Calculated properties

Q: What does r²SCAN ΔSCF give for the nearest metal to an H on metal at an O vacancy holding one H (charge -1; with two electrons trapped on metals) in amorphous InGaZnO4 (cooled at 3 K/ps) (remark: not checked against measurements; a learned potential made the glass; without the cell's charged background, about 0.2 eV higher per unit of positive charge; most sites may ionize in a larger cell; some sites include a lasting rearrangement of the glass; most sites are probably less stable than at charge +1)?
A: The core-level Ga 2p binding-energy shift (relative to its element's mean in the defect-free film, mean over 6 sites where that is Ga) is -0.16 eV, the core-level Ga 2p binding-energy shift (relative to its element's mean in the defect-free film, lowest of 6 sites where that is Ga) is -0.63 eV and the core-level Ga 2p binding-energy shift (relative to its element's mean in the defect-free film, highest of 6 sites where that is Ga) is 0.16 eV.

Task: estimate the PBEsol ΔSCF on HSE06 geometries result for a Ga atom (bonded to 5 O at 1.84 to 2.03 Å; 1.0 Å into the amorphous InGaZnO4 from the interface) in a stack of amorphous HfO2 on an amorphous InGaZnO4 substrate (remark: atoms' shifts narrowly missed their lab check; one small model of the interface).
Answer: core-level Ga 2p binding-energy shift (relative to the mean line inside the amorphous InGaZnO4) -0.50 eV, initial-state part of the Ga 2p shift (relative to the mean line inside the amorphous InGaZnO4) -0.57 eV and final-state (screening) part of the Ga 2p shift (relative to the mean line inside the amorphous InGaZnO4) 0.07 eV

Q: What does PBEsol ΔSCF on r²SCAN geometries give for Ti on the Ga site (Ti_Ga) in β-gallia in #12 (charge +1, on the Ga site with 6 O at 1.94 to 2.08 Å, atom: Ga with 4 O at 1.82 to 1.87 Å, 3.3 Å from the defect) (remark: such values missed their lab check, which had only other elements)?
A: The core-level Ga 2p binding-energy shift (relative to the same site in the perfect crystal) is 0.47 eV and the core-level Ga 2p binding-energy shift (relative to the mean over Ga's sites in the perfect crystal) is 0.54 eV.

Q: What does HSE06 ΔSCF on r²SCAN geometries give for a Ga atom (with a share of the trapped electrons; neighbours O at 1.83, 1.85 and 1.87 Å; nearest metal Ga at 2.56 Å; 1.56 Å from the defect) at an O vacancy (charge 0; the missing O was bonded to 1 In and 2 Ga; nearest metals Ga at 1.5 Å, Ga at 1.6 Å, In at 2.3 Å, Zn at 3.1 Å and Ga at 3.4 Å) in amorphous oxide with a metal composition of In:Ga:Zn = 1:1:2 (remark: not checked against measurements; a learned potential made the glass)?
A: The core-level Ga 2p binding-energy shift (relative to its element's mean in the defect-free film) is -0.37 eV.

Q: What does r²SCAN ΔSCF give for a Ga atom (with a share of the trapped electrons; neighbours O at 1.90, 1.99, 2.00 and 2.20 Å; nearest metal Zn at 2.45 Å; 2.6 Å from the defect) at interstitial H (charge -1; as a hydroxyl; nearest metals Ga at 2.5 Å, Ga at 2.6 Å, Ga at 2.6 Å, Ga at 2.6 Å and In at 2.6 Å) in amorphous oxide with a metal composition of In:Ga:Zn = 1:2:1 (remark: not checked against measurements; a learned potential made the glass; metals trap two of the electrons, and in HSE06 such forms are almost never as stable as charge +1; without the cell's charged background, about 0.2 eV higher per unit of positive charge)?
A: The core-level Ga 2p binding-energy shift (relative to its element's mean in the defect-free film) is -0.85 eV.

Task: estimate the LAK ΔSCF on r²SCAN geometries result for a Ga atom (neighbours O at 1.83, 1.83, 1.85 and 1.91 Å; nearest metal Zn at 3.12 Å) in amorphous In-Ga-Zn oxide (In:Ga:Zn = 5:1:6) (defect-free, quenched sample 1) (remark: not checked against measurements; a learned potential made the glass).
Answer: core-level Ga 2p binding-energy shift (relative to its element's mean in the defect-free film) -0.16 eV

Q: What does LAK ΔSCF on r²SCAN geometries give for a Ga atom (neighbours O at 1.83, 1.84, 1.86 and 1.92 Å; nearest metal Zn at 2.95 Å; 2.43 Å from the defect) at interstitial H (charge +1; as a hydroxyl; nearest metals Ga at 2.4 Å, Zn at 2.5 Å, Ga at 2.7 Å, Ga at 2.8 Å and Zn at 2.8 Å) in amorphous GaZnO_x (Ga/Zn = 2/1) (remark: not checked against measurements; a learned potential made the glass; without the cell's charged background, about 0.2 eV higher per unit of positive charge)?
A: The core-level Ga 2p binding-energy shift (relative to its element's mean in the defect-free film) is 0.66 eV.

Q: What does HSE06 ΔSCF on r²SCAN geometries give for Ga on Al's site next to a vacancy of N in wurtzite AlN in P63mc (charge -1, atom: Ga with 3 N at 2.01 to 2.04 Å, part of the defect) (remark: such values missed their lab check, which had only other elements)?
A: The core-level Ga 2p binding-energy shift (relative to Ga on Al's site at charge 0) is -1.41 eV.

Task: estimate the HSE06 ΔSCF on r²SCAN geometries result for a Ga atom (neighbours O at 1.84, 1.86, 1.88 and 1.89 Å; nearest metal Ga at 3.10 Å) in amorphous InGaO_x (In/Ga = 1/2) (defect-free, quenched sample 1) (remark: not checked against measurements; a learned potential made the glass).
Answer: core-level Ga 2p binding-energy shift (relative to its element's mean in the defect-free film) 0.03 eV

Q: What does HSE06 ΔSCF on r²SCAN geometries give for a Ga atom (neighbours O at 1.84, 1.84, 1.86 and 1.90 Å; nearest metal Ga at 3.05 Å) in amorphous oxide with a metal composition of In:Ga:Zn = 1:3:6 (defect-free, quenched sample 3) (remark: not checked against measurements; a learned potential made the glass)?
A: The core-level Ga 2p binding-energy shift (relative to its element's mean in the defect-free film) is -0.16 eV.

Task: estimate the HSE06 ΔSCF result for a Ga atom (bonded to 3 O at 1.81 to 1.90 Å and 1 N at 2.03 Å; 5.4 Å from the defect's centre; 1.2 Å into the amorphous SiO2 from the interface at the N face (000-1) of GaN) at interstitial H (charge +1; 2.4 Å into the amorphous SiO2 from the interface at the N face (000-1) of GaN) in a stack of SiO2/GaN (polar faces) (remark: atoms' shifts narrowly missed their lab check; one small model of the interface).
Answer: core-level Ga 2p binding-energy shift (relative to the same atom without the defect) 0.43 eV

Q: What does PBEsol ΔSCF on r²SCAN geometries give for a Ga vacancy (V_Ga) in zinc-blende gallium monoarsenide (charge -3, atom: Ga with 4 As at 2.42 to 2.49 Å, 3.9 Å from the defect) (remark: such values missed their lab check, which had only other elements; one k-point can split like atoms by about 0.3 eV)?
A: The core-level Ga 2p binding-energy shift (relative to the perfect crystal) is -0.77 eV.

Task: estimate the HSE06 ΔSCF on r²SCAN geometries result for a Ga atom (neighbours O at 1.81, 1.85 and 1.85 Å; H at 1.64 Å; nearest metal Ga at 3.06 Å; 1.64 Å from the defect) at an O vacancy holding two H (charge 0; as two H on metals; the missing O was bonded to 2 Ga and 1 Zn; nearest metals Ga at 1.7 Å, Zn at 2.0 Å, Ga at 2.0 Å, Ga at 3.1 Å and In at 3.4 Å) in amorphous oxide with a metal composition of In:Ga:Zn = 1:3:2 (remark: not checked against measurements; a learned potential made the glass).
Answer: core-level Ga 2p binding-energy shift (relative to its element's mean in the defect-free film) 0.00 eV

Task: estimate the r²SCAN ΔSCF result for O on P's site in zinc-blende GaP in F-43m (charge +1, atom: Ga with 3 P at 2.30 Å, 3.1 Å from the defect) (remark: such values missed their lab check, which had only other elements).
Answer: core-level Ga 2p binding-energy shift (relative to the perfect crystal) 0.91 eV, initial-state part of the Ga 2p shift (relative to the perfect crystal) 0.95 eV and final-state (screening) part of the Ga 2p shift (relative to the perfect crystal) -0.04 eV

Task: estimate the HSE06 ΔSCF on r²SCAN geometries result for the H interstitial (H_i) in wurtzite gallium mononitride (charge +1, atom: Ga with 4 N at 1.88 to 2.43 Å and 1 H at 1.91 Å, 1.9 Å from the defect) (remark: such values missed their lab check, which had only other elements).
Answer: core-level Ga 2p binding-energy shift (relative to the perfect crystal) 1.23 eV

Task: estimate the r²SCAN ΔSCF result for a Ga atom (with a share of the trapped electrons; neighbours O at 1.88, 1.91 and 1.95 Å; nearest metal Ga at 2.56 Å; 1.7 Å from the defect) at an O vacancy (charge 0; the missing O was bonded to 1 In and 2 Ga; nearest metals Ga at 1.7 Å, Ga at 1.7 Å, In at 2.5 Å, In at 2.9 Å and Ga at 3.2 Å) in amorphous InGaO_x (In/Ga = 1/1) (remark: not checked against measurements; a learned potential made the glass).
Answer: core-level Ga 2p binding-energy shift (relative to its element's mean in the defect-free film) -0.57 eV

Task: estimate the r²SCAN ΔSCF result for a Ga atom (neighbours O at 1.84, 1.87 and 1.87 Å; H at 1.57 Å; nearest metal In at 3.01 Å; 1.57 Å from the defect) at an O vacancy holding one H (charge +1; as H on metal; the missing O was bonded to 2 Ga and 1 Zn; nearest metals Ga at 1.8 Å, Zn at 2.1 Å, Ga at 2.3 Å, Zn at 2.9 Å and In at 3.2 Å) in amorphous oxide with a metal composition of In:Ga:Zn = 2:1:2 (remark: not checked against measurements; a learned potential made the glass; without the cell's charged background, about 0.2 eV higher per unit of positive charge).
Answer: core-level Ga 2p binding-energy shift (relative to its element's mean in the defect-free film) 0.14 eV

Q: What does HSE06 ΔSCF on r²SCAN geometries give for a Ga atom (neighbours O at 1.84, 1.86, 1.89, 1.96 and 2.06 Å; nearest metal Ga at 2.84 Å; 2.56 Å from the defect) at an O vacancy (charge +2; the missing O was bonded to 3 Ga; nearest metals Ga at 2.3 Å, Ga at 2.3 Å, Ga at 2.6 Å, Ga at 2.8 Å and Ga at 3.5 Å) in amorphous Ga-Zn oxide (Ga:Zn = 5:1) (remark: not checked against measurements; a learned potential made the glass; without the cell's charged background, about 0.2 eV higher per unit of positive charge)?
A: The core-level Ga 2p binding-energy shift (relative to its element's mean in the defect-free film) is -0.20 eV.

Q: What does HSE06 ΔSCF on r²SCAN geometries give for a Ga atom (with a share of the trapped electrons; neighbours O at 1.89, 1.91 and 2.02 Å; nearest metal Ga at 2.43 Å; 3.52 Å from the defect) at interstitial H (charge -1; as a hydroxyl; nearest metals Ga at 2.5 Å, In at 2.6 Å, Ga at 2.7 Å, Ga at 3.0 Å and Ga at 3.1 Å) in amorphous In-Ga oxide (In:Ga = 1:5) (remark: not checked against measurements; a learned potential made the glass; metals trap two of the electrons, and in HSE06 such forms are almost never as stable as charge +1; without the cell's charged background, about 0.2 eV higher per unit of positive charge)?
A: The core-level Ga 2p binding-energy shift (relative to its element's mean in the defect-free film) is -0.73 eV.

Task: estimate the PBEsol ΔSCF on r²SCAN geometries result for a defect pair of Ga on the Sn site and the H interstitial (Ga_Sn–H_i) in rutile tin(IV) oxide in #136 (charge 0, atom: Ga with 6 O at 1.89 to 2.24 Å, part of the defect) (remark: such values missed their lab check, which had only other elements).
Answer: core-level Ga 2p binding-energy shift (relative to Ga on Sn's site at charge -1) 0.52 eV

Q: What does HSE06 ΔSCF on r²SCAN geometries give for a Ga atom (with a share of the trapped electrons; neighbours O at 1.86, 1.87 and 1.90 Å; nearest metal In at 2.66 Å; 3.66 Å from the defect) at an O vacancy holding one H (charge -1; as H on metal; the missing O was bonded to 2 In and 1 Ga; nearest metals Ga at 1.7 Å, In at 2.1 Å, Zn at 2.7 Å, In at 3.4 Å and Zn at 3.5 Å) in amorphous oxide with a metal composition of In:Ga:Zn = 4:2:3 (remark: not checked against measurements; a learned potential made the glass; it may ionize in a larger cell; metals trap two of the electrons, and in HSE06 such forms are almost never as stable as charge +1; includes a lasting rearrangement of the glass; without the cell's charged background, about 0.2 eV higher per unit of positive charge)?
A: The core-level Ga 2p binding-energy shift (relative to its element's mean in the defect-free film) is -0.65 eV.

Q: What does r²SCAN ΔSCF on HSE06 geometries give for a Ga atom (bonded to 4 O at 1.83 to 1.90 Å; 5.6 Å into the amorphous InGa3Zn2O8 from the interface) in a stack of amorphous Al2O3 on amorphous InGa3Zn2O8 (remark: atoms' shifts narrowly missed their lab check; one small model of the interface)?
A: The core-level Ga 2p binding-energy shift (relative to the mean line inside the amorphous InGa3Zn2O8) is 0.23 eV.

Q: What does LAK ΔSCF on r²SCAN geometries give for a Ga atom (with a share of the trapped electrons; neighbours O at 1.92, 1.92 and 1.97 Å; nearest metal Zn at 2.57 Å; 1.65 Å from the defect) at an O vacancy (charge 0; the missing O was bonded to 1 Ga and 3 Zn; nearest metals Zn at 1.5 Å, Ga at 1.7 Å, Zn at 2.0 Å, Zn at 3.1 Å and Zn at 3.2 Å) in amorphous Ga-Zn oxide (Ga:Zn = 1:2) (remark: not checked against measurements; a learned potential made the glass)?
A: The core-level Ga 2p binding-energy shift (relative to its element's mean in the defect-free film) is -0.49 eV.

Task: estimate the HSE06 ΔSCF result for a Ga atom (bonded to 4 O at 1.76 to 1.92 Å; 5.9 Å from the defect's centre; 2.2 Å into the amorphous InGaZnO4 from the interface) at C on O's site with added H (charge +4; spin moment 1 μB; 0.4 Å into the amorphous InGaZnO4 from the interface) in a stack of amorphous Al2O3 on an amorphous InGaZnO4 substrate (remark: atoms' shifts narrowly missed their lab check; one small model of the interface; the mean of any spin-split line; includes a wider rearrangement of the stack; atoms move off their sites; a lower structure may be missing).
Answer: core-level Ga 2p binding-energy shift (relative to the same atom without the defect) 0.55 eV